Calculated properties

r²SCAN run on MgAu4Zn5 in C2/m finished: bulk modulus = 109 GPa
r²SCAN run on Ni20Sn3B6 in Fm-3m, cubic finished: bulk modulus = 230 GPa